DFT results

formula & space group & system & theory & length of lattice vector a [Å] & lattice parameter c [Å] & mean distance between the dopant and its 6 nearest neighbours [Å] & relative change in volume per atom [%] \\
\hline
HfZr3N4 & P-6m2, no. 187 & C_N (next to 3 Hf and 3 Zr), sublattice concentration 1/16 & DFT (r2SCAN) & 3.179 & 10.96 & 2.277 & 0.498 \\